First-principles data

formula & symmetry & case & method & result \\
\hline
HfMoN2 & P-6 & - & PET-OMat-S (machine-learned potential) & G_VRH 134.5 GPa; Hill-averaged Young's modulus 346.7 GPa; elastic stiffness c11 430.5 GPa; elastic stiffness c12 221.3 GPa; elastic stiffness c13 155.7 GPa; elastic stiffness c33 541.7 GPa \\
CdZn2O3 & P21 & Ga substituting for Zn (site 2 of 2), 1 in 8 & DFT-r2SCAN & unit-cell edge length a 3.318 Å; lattice parameter b 5.329 Å; unit-cell edge length c 9.097 Å; average distance from the impurity site to the 4 nearest atoms 1.883 Å; per-atom volume change ΔV/V0 0.397 % \\